DFT results

A N dopant on an O site (N_{O}) in cubic Y₂O₃ in Ia3̄ was studied in r²SCAN (remark: the spin is unsure), where its N site-projected magnetic moment inside the PAW augmentation sphere, defect charge 0 equals 0.53 μB. Within r²SCAN, a N interstitial (Nᵢ) in YAG (Y₃Al₅O₁₂) (remark: the spin is unsure; a lower state may be missing; this charge state isn't settled) is found to have a N site-projected magnetic moment inside the PAW augmentation sphere, defect charge +2 of 0.55 μB and a N site-projected magnetic moment inside the PAW augmentation sphere, defect charge 0 of 0.43 μB. A N dopant on an O site (N_{O}) in tetragonal HfO₂ was studied in r²SCAN, where its N site-projected magnetic moment inside the PAW augmentation sphere, defect charge +4 equals 0.44 μB and its N site-projected magnetic moment inside the PAW augmentation sphere, defect charge +2 equals 0.55 μB. A N dopant on a F site (N_{F}) in sellaite (MgF₂) was studied in r²SCAN (remark: the spin is unsure), where its N site-projected magnetic moment inside the PAW augmentation sphere, defect charge +3 equals 0.63 μB, its N site-projected magnetic moment inside the PAW augmentation sphere, defect charge +1 equals 0.63 μB, its N site-projected magnetic moment inside the PAW augmentation sphere, defect charge 0 equals 1.20 μB and its N site-projected magnetic moment inside the PAW augmentation sphere, defect charge -1 equals 0.56 μB. A N dopant on an O site (N_{O}) in paratellurite (TeO₂) was studied in r²SCAN (remark: this charge state isn't settled), where its N site-projected magnetic moment inside the PAW augmentation sphere, defect charge +2 equals 0.44 μB. Within r²SCAN, N on S's site in zinc-blende CdS in F-43m (remark: the spin is unsure; this charge state isn't settled) is found to have a N site-projected magnetic moment inside the PAW augmentation sphere, defect charge +3 of 0.71 μB, a N site-projected magnetic moment inside the PAW augmentation sphere, defect charge +2 of 0.50 μB and a N site-projected magnetic moment inside the PAW augmentation sphere, defect charge 0 of 0.43 μB. A N interstitial (Nᵢ) in m-ZrO₂ was studied in r²SCAN (remark: the spin is unsure; a lower state may be missing), where its N site-projected magnetic moment inside the PAW augmentation sphere, defect charge 0 equals 0.49 μB. Interstitial N in MgAl2O4 spinel in Fd-3m was studied in r²SCAN (remark: the spin is unsure; a lower state may be missing), where its N site-projected magnetic moment inside the PAW augmentation sphere, defect charge 0 equals 0.41 μB. Interstitial N in B-Ta2O5 in C2/c was studied in r²SCAN (remark: the spin is unsure; a lower state may be missing; this charge state isn't settled), where its N site-projected magnetic moment inside the PAW augmentation sphere, defect charge 0 equals 0.35 μB. Within r²SCAN, a N interstitial (Nᵢ) in ordered Hf₀.₅Zr₀.₅O₂ in Cmmm (remark: the spin is unsure; a lower state may be missing) is found to have a N site-projected magnetic moment inside the PAW augmentation sphere, defect charge +2 of 0.48 μB, a N site-projected magnetic moment inside the PAW augmentation sphere, defect charge +1 of 0.85 μB and a N site-projected magnetic moment inside the PAW augmentation sphere, defect charge 0 of 0.47 μB. A N interstitial (Nᵢ) in ferroelectric LiTaO₃ was studied in r²SCAN (remark: the spin is unsure; a lower state may be missing), where its N site-projected magnetic moment inside the PAW augmentation sphere, defect charge 0 equals 0.42 μB.